Compound & Space group & System & experiment & Functional & Remark & Result \\
\hline
YSc4Ir5(110) slab & P4/mmm, #123 & 9.1 Å thick film & - & r2SCAN+rVV10 & - & specific surface energy 2.2 J/m2 \\
YNi11Si & C2/m & - & - & r2SCAN & - & lattice parameter along the a axis 4.621 Å; unit-cell edge length b 11.50 Å; unit-cell parameter c 6.157 Å \\
Y2Co5Ni5 & Pmmm, #47 & substitutional platinum on the nickel site (PtNi) (next to 4 Co and 4 Ni), site fraction 1/10 & - & PET-OMat-S (machine-learned potential) & - & ΔE_sub -0.9 eV \\
Mg2Y(001) slab & I4_1/amd, #141 & 20.6 Å thick film & - & r2SCAN & - & specific surface energy 0.9 J/m2 \\
TaTi3Si2Ge2 & Pmm2, #25 & - & - & LDA & - & near-Fermi-level density of states (DOS, window half-width ≈ 0.4 eV) 0.597 states/eV per atom \\
MgV2Ga4 & I4/mmm, #139 & substitutional tantalum on the vanadium site (Ta_V), site fraction 1/8 & - & r2SCAN & doubtful: the cells may be in different spin or electronic states, so their differences needn't come from the stated change & ΔE_sub -1.1 eV \\
Co4Ni3Pt2Cu & Cm, #8 & - & - & r2SCAN & - & near-Fermi-level density of states (DOS, window half-width ≈ 0.4 eV) 0.911 states/eV per atom; spin polarisation in the vicinity of the Fermi level -65.91 %; largest on-site spin moment 2.085 Bohr magnetons; mixing energy relative to Co4Ni5Cu and Co4Pt5Cu in the Cm structure -23.86 meV/atom \\
stannite Cu2HgGeS4 & - & substitutional selenium on the germanium site (SeGe), site fraction 1/5 & - & PET-OMat-S+D3(BJ) (machine-learned potential) & - & ΔE_sub 2.5 eV \\
Y5ScCu4 & P4/mmm & (110) surface, 9.7 Å film & - & PBEsol & - & work function φ 3.1 eV \\
CuRhF6 & P-31c, #163 & substitutional oxygen on the fluorine site (OF), doped with 2.78% oxygen & - & PBEsol & - & net magnetic moment of the simulation cell (spin only) 13 Bohr magnetons; largest on-site spin moment 0.789 Bohr magnetons \\
CrN & I4/mmm, #139 & - & - & PBEsol+DMFT & - & largest long-lived d-shell local moment in the paramagnetic state 2.672 Bohr magnetons; largest instantaneous d-electron local moment 2.920 Bohr magnetons \\
Cs3RhF6 & R-3 & K substituting for Cs (site 1 of 2), 1 in 9 & - & PBEsol & - & ΔE_sub -0.2 eV \\
Ba2TaAs3(100) slab & Cmcm, #63 & 6.4 Å thick film & - & HSE06 & - & work function φ 2.2 eV \\
Hf2TiRh2NiAl3 & Amm2, #38 & substitutional germanium on the aluminum site (GeAl) (10-fold site), site fraction 1/9 & - & HSE06 & - & near-Fermi-level density of states (DOS, window half-width ≈ 0.4 eV) 0.242 states/eV per atom \\
Zr2NbIn & P4/mmm, #123 & - & - & PBEsol+DMFT & - & largest long-lived d-shell local moment in the paramagnetic state 0.183 Bohr magnetons; largest instantaneous d-electron local moment 1.746 Bohr magnetons; quasiparticle mass enhancement 1/Z 1.069 \\
MgGeO3 & Cm, #8 & - & - & MACE-MPA-0 (machine-learned potential) & - & ΘD (elastic) 515.0 K \\
SrTi4O8 & R-3m & Mn substituting for Ti (site 1 of 2), 1 in 8 & - & r2SCAN+rVV10 & doubtful: the cells may be in different spin or electronic states, so their differences needn't come from the stated change & ΔE_sub 2.1 eV \\
Be4FeSi & F-43m, #216 & - & - & PET-OMat-S (machine-learned potential) & - & compression modulus 167 GPa \\
TiNiGe2 & P4/nmm, #129 & - & - & MACE-MPA-0 (machine-learned potential) & - & lowest ω_opt(Γ) (< 0 if imaginary) 84.66 cm^-1 \\
SrCaGa4 & F-43m & - & - & PET-OMAD-S (machine-learned potential) & - & formation energy per atom -0.5 eV per atom \\
TaMoCN & P-3m1, #164 & - & - & BLYP & - & near-Fermi-level density of states (DOS, window half-width ≈ 0.4 eV) 0.308 states/eV per atom \\
PbZrF6(110) slab & Cmme, #67 & 12.5 Å thick film & - & PBEsol & - & ionization potential (IP) 8.4 eV \\
α-Co(0001) slab & P6_3/mmc, #194 & 17.9 Å thick film & bulk Co (P63/mmc): band gap 0 eV (a metal, no gap) & r2SCAN & - & calculated bandgap energy 0.0 eV \\
Ag5Cu2 & R-3m, #166 & substitutional indium on the silver site (InAg) (site 1 of 3), site fraction 1/20 & - & PET-MAD-S 1.6 (machine-learned potential) & - & ΔE_sub 0.0 eV \\
Y3PdZn3Si2 & P31m & neutral Pd interstitial, 27-atom cell, from the pure elements & - & r2SCAN & - & E_form 1.2 eV \\
Y2HfZrN4 & P2/m, #10 & - & - & r2SCAN & doubtful & near-Fermi-level density of states (DOS, window half-width ≈ 0.4 eV) 0.262 states/eV per atom \\
Pb7SeTe6 & P-1, #2 & neutral selenium-on-tellurium antisite defect (SeTe) (site 2 of 3), supercell of 28 atoms & - & HSE06 & - & calculated widest band gap in the vicinity of the Fermi level 1.091 eV; calculated energy of the lowest unoccupied state relative to the highest occupied state 1.091 eV \\
ordered Ge0.2Si0.8 & I4_1/amd, #141 & - & - & MACE-MPA-0 (machine-learned potential) & - & volume per atom 21 Å^3/atom \\
CoHfF6 & Fm-3m, #225 & substitutional iron on the cobalt site (FeCo), site fraction 1/4 & - & r2SCAN+rVV10 & doubtful: the run may have ended in a false, metastable or unconverged electronic or spin state & ΔE_sub -1.0 eV \\
Zn15CdS10Te6 & P3m1, #156 & intermediate pair configuration & - & r2SCAN & - & pair interaction energy E_int (negative values indicate attraction) -0.041 eV \\
SrHfO3 & Pnma & K substituting for Sr, 1 in 8 & - & SCAN+rVV10 & - & net magnetic moment of the simulation cell (spin only) 0.998 Bohr magnetons; largest on-site spin moment 0.067 Bohr magnetons \\
Ca2AlGeAs(010) slab & P2_1/m, #11 & 16.9 Å thick film & - & PBEsol & - & calculated smallest direct gap 0.584 eV \\